Simulation summary

Task: estimate the r²SCAN result for a Ga atom (bonded to 4 O; to 5 O without the defect; 3.21 Å from the defect) at an O vacancy (charge 0; the missing O was bonded to 1 In, 1 Ga and 1 Zn; nearest metals In at 2.3 Å, Zn at 2.3 Å, Ga at 2.6 Å, Ga at 2.6 Å and Zn at 3.2 Å) in amorphous In-Ga-Zn oxide (In:Ga:Zn = 1:4:1) (remark: not checked against measurements; a learned potential made the glass; it may ionize in a larger cell; includes a lasting rearrangement of the glass; with the core hole its sign may differ).
Answer: initial-state chemical shift of the Ga 1s binding energy from its mean in the defect-free film 0.07 eV and ΔEB(Ga 1s, initial state) with respect to the same site in the defect-free cell 0.15 eV